{"formula": "Cl on O's site in amorphous In-Ga-Zn oxide (In:Ga:Zn = 3:2:1)", "case": "at an O site originally bonded to Ga at 1.82 Å, Zn at 1.88 Å, In at 2.14 Å", "xc": "HSE06 (relaxed in HSE06)", "remark": "a learned potential made the glass; not checked against measurements; one site in one model", "V_O filling energy per ½Cl₂ (charge 0 vacant, +1 occupied, εF at the CBM, negative if energy is released) [eV]": -1.42, "V_O filling energy per ½Cl₂ (charge +2 vacant, +1 occupied, εF at the CBM, negative if energy is released) [eV]": -1.47}
{"formula": "Cl/Si(001)-(2×1) with ε∥ = +3.0%", "case": "reaction H(g) + Cl* → HCl(g) (abstraction by a radical) at a surface Si atom, 2.51 nm² cell", "xc": "HSE06-D3(BJ)//r2SCAN+rVV10 with a ωB97M-V cluster correction", "remark": "r2SCAN+rVV10 missed its lab check on barriers", "energy barrier measured from the adsorbed state [eV]": 0.51, "ΔETS with reactants at infinite separation as reference [eV]": 0.52, "backward barrier from the adsorbed products [eV]": 1.06, "energetic span of the reaction path, desorption included (largest rise from any state to a later one) [eV]": 0.52}